Cd4SSeTe2 (P3m1)
functional: PBEsol
bulk modulus: 47 GPa

RbK3Na2As2 (P3m1)
functional: PBEsol
bulk modulus: 16 GPa

SrNi2Al9 (P6/mmm)
functional: PBEsol
bulk modulus: 85 GPa

LiYSSe (#160)
functional: PBEsol
bulk modulus: 49 GPa

Ag2InScO4 (P-3m1)
functional: MACE-MPA-0+D3(BJ) (machine-learned potential)
bulk modulus: 113 GPa

Cd₂Mg₅O₇ (#160)
functional: MACE-MPA-0+D3(BJ) (machine-learned potential)
bulk modulus: 106 GPa

Pt₅Ag₃ (#65)
functional: PET-OMat-S (machine-learned potential)
bulk modulus: 171 GPa

LaZnGa₂ (#123)
functional: PBEsol
bulk modulus: 65 GPa

SrCaCd₂Sn₂ (#156)
functional: PET-OMAD-S (machine-learned potential)
bulk modulus: 44 GPa

RaSrBiAsO₆ (#146)
functional: PET-MAD-S 1.6 (machine-learned potential)
bulk modulus: 132 GPa

LiScAuAl (#216)
functional: PBEsol
bulk modulus: 100 GPa

GeSnS₂ (#12)
functional: PET-OMat-S (machine-learned potential)
bulk modulus: 49 GPa

CaMg₅P₄ (#164)
functional: SevenNet-l3i5+D3(BJ) (machine-learned potential)
bulk modulus: 70 GPa

MgB₂GeO₆ (#148)
functional: MACE-MPA-0 (machine-learned potential)
bulk modulus: 159 GPa

CdHg₄Te₅ (#119)
functional: PET-MAD-S 1.6 (machine-learned potential)
bulk modulus: 38 GPa

Ag₂CuIn (#123)
functional: PBEsol
bulk modulus: 112 GPa